{"compound": "BaIn2Sb4", "space_group": "Pnma", "method": "r²SCAN", "electronic permittivity": 19.75, "lowest optical vibration at Γ [cm⁻¹]": 18, "highest vibration at Γ, with the longitudinal shift [cm⁻¹]": 180, "largest principal static permittivity": 51.0}
{"compound": "orthorhombic CaGe₂O₅", "method": "r2SCANh", "electronic permittivity": 3.50, "lowest optical vibration at Γ [cm⁻¹]": 125, "highest vibration at Γ, with the longitudinal shift [cm⁻¹]": 811}
{"compound": "Mg₄Se₃S", "space_group": "#160", "method": "r²SCAN", "electronic permittivity": 4.14}
{"compound": "NaTiF₄", "space_group": "#60", "method": "HSE06, on the structure from r2SCAN+U", "electronic permittivity": 2.08}
{"compound": "BaSr₃Zr₄O₁₂", "space_group": "#107", "method": "r2SCANh", "electronic permittivity": 4.09, "lowest optical vibration at Γ [cm⁻¹]": -60, "highest vibration at Γ, with the longitudinal shift [cm⁻¹]": 796}
{"compound": "SrGa2B2O7", "space_group": "Cmcm", "method": "r2SCANh", "electronic permittivity": 2.91, "lowest optical vibration at Γ [cm⁻¹]": 66, "highest vibration at Γ, with the longitudinal shift [cm⁻¹]": 1469}
{"compound": "NaTlS2", "space_group": "R-3m", "method": "r2SCANh", "electronic permittivity": 6.45, "lowest optical vibration at Γ [cm⁻¹]": 99, "highest vibration at Γ, with the longitudinal shift [cm⁻¹]": 281}
{"compound": "Sr₂Si₅N₈", "space_group": "#31", "method": "r²SCAN", "electronic permittivity": 4.27, "lowest optical vibration [cm⁻¹]": 50, "highest vibration at Γ, with the longitudinal shift [cm⁻¹]": 1182, "polar coupling factor 1/ε∞ − 1/ε0": 0.1539}